amorphous Al₂O₃ surface with an OH density of 7.2 nm⁻², N,N-dimethylaniline adsorbed, cell footprint 1.11 nm²; rev-vdW-DF2//r2SCAN+rVV10 (remark: not checked against measurements; one patch of a glass that a learned potential made; the slab has a lower form); molecular ΔE_ads (negative for binding): -1.26 eV
solution-phase oxidation by HO₂⁻ of the Ge–Si linkage in GeH₃–SiH₃ (a cluster mimicking SiGe, with water as solvent), explicit solvation by 3 extra waters, 1 molar etchant, oxidation in more than one elementary step; LC-ωPBE-D3(BJ)/SMD//B3LYP-D4 (remark: this method missed its lab check; ωB97M-V's barriers for Ge and SiGe are far above those from measured etch rates); Gibbs energy of activation at 25 °C taken as the largest increase from the reactants or any preceding minimum: 69.6 kJ mol⁻¹; lg(k/s⁻¹) per bond from Eyring theory at 25 °C and c(etchant) = 1 mol/L: 0.6
clean (101̄0)-oriented AlN surface, surface N atom (bonded to 3 Al, and to Si of the adsorbate; 0.2 Å above the adsorbate-free surface's top heavy atom) beside reacted SiCl4 (split into Cl3Si (on Al and N) and Cl (on Al)), 1.08 nm⁻² coverage; r2SCAN ΔSCF on r2SCAN+rVV10 geometries (remark: its lab check passed, but had no case like this; other products may be lower); N 1s core-level binding energy (CLBE, from the surface's pre-adsorption vacuum level, aligned to one measured peak): 402.63 eV; binding energy offset of the nitrogen 1s photoemission peak from the substrate's own peak: 1.52 eV; initial-state contribution to the N 1s core-level shift relative to the substrate peak: 1.39 eV; final-state relaxation term in BE(N 1s) − BE(substrate N 1s): 0.13 eV
gas-phase reaction AlHF2 → AlF2 + H; a collision-limit estimate on ωB97M(2)//PBE0-D3(BJ) (remark: not checked against measurements); upper bound on log10(k∞/s⁻¹) at 200 °C: -22.6; upper bound on log10(k∞/s⁻¹) at 300 °C: -15.7; upper bound on log10(k∞/s⁻¹) at 400 °C: -10.9
Li (No. 229); HSE06 hybrid DFT (remark: not checked against measurements); ballistic conductance per unit area across the (001) plane: 0.775 ×10¹⁵ S/m²; ballistic conductance per unit area across the (110) plane: 0.769 ×10¹⁵ S/m²; ballistic conductance per unit area across the (111) plane: 0.791 ×10¹⁵ S/m²; orientation-averaged ballistic conductance per unit area: 0.776 ×10¹⁵ S/m²
Heusler Cu2ZrAl (Fm-3m); r2SCAN + SOC (remark: not checked against measurements); λ_ep: 0.384; λ_tr: 0.453; ω_ln (log-averaged phonon frequency): 12.3 meV
gas-phase reaction Ga(NEt2) → GaH + EtN=CHMe; PBE0-D3(BJ) (remark: not checked against measurements; the saddle lies below the separated products); ΔH‡ (298 K), one step: 130.4 kJ mol⁻¹; S_TS − S_reactants at 298 K and 1 bar, single step: 13 J/(mol K)
clean Si(001)-(2×1), reaction PH3(g) → PH2* + H* (dissociative adsorption) at the two atoms of one dimer (bare Ge and bare Ge), cell cross-section 2.36 nm² parallel to the surface; rev-vdW-DF2//r2SCAN+rVV10 (remark: not checked against measurements; the adsorbed state is at another site); adsorption energy of the reactant before it reacts (negative values mean binding): -1.13 eV
adsorbed cobalt cluster of 2 atoms on graphene, lowest-energy structure found, unreacted with the surface; r2SCAN+rVV10 (remark: this method missed its lab check; the reference is hcp Co, though this method puts fcc lower); E/atom above the bulk metal: 3.15 eV
short-circuited W(110)/wurtzite AlN(0001)/W(110) capacitor, 8 cation planes thick, bcc W strained to fit the film, abrupt single-domain model, polarized from bottom to top, with one N moved from the film's outermost layer into the electrode at the top interface, one per 42 Å², neutral cell, planes counted from the interface that the polarization points away from; r2SCAN+rVV10 (remark: not checked against measurements); Fermi-level density of states of cation layer 7: 0.0042 per eV per cation; Fermi-level density of states of cation layer 8: 0.032 per eV per cation
4H-SiC (P63mc), O on C's site next to O on C's site, 4H polytype, charge -1, spin 1/2, on the hexagonal site of C and the hexagonal site of C, about C1 symmetry; DD-PBE0 on HSE06 geometries; total carbon spin population: 0.28 electrons; total oxygen spin population: 0.03 electrons; total silicon spin population: 0.68 electrons
chlorinated monoclinic HfO2(-111), with 2.3 terminal Cl and 6.9 bridging Cl per nm², recoil ejection of Cl from the surface, PKA: Cl with 2 Cl–Hf bonds to the surface, depth from topmost atom: 0.69 Å, direction: outward normal, cell: 1.31 nm², temperature: 0 K; RPBE on r2SCAN geometries (remark: not checked against measurements); neutral Cl removal energy at frozen geometry: 4.69 eV